Simulation summary

* Y2RhAg (Fm-3m): DFT-PBEsol ΔE_f -0.56 eV/atom
* CoV2Se4 (C2/m): DFT-r2SCAN ΔE_f -0.79 eV/atom
* Li3SmAt6 (C2/m): r²SCAN+rVV10 ΔE_f -1.22 eV/atom
* Ga4SbSi3P3N12 (P-43n): DFT-r2SCAN ΔE_f -0.84 eV/atom
* NaLiCdTe2 (P3m1): r²SCAN+rVV10 ΔE_f -0.92 eV/atom
* LiZnInP2 (P-4m2): DFT-HSE06 ΔE_f -0.50 eV/atom
* AlRe3O12 (R3c): r²SCANh ΔE_f -1.91 eV/atom
* BaMgZn4 (P6/mmm): DFT-r2SCAN ΔE_f -0.25 eV/atom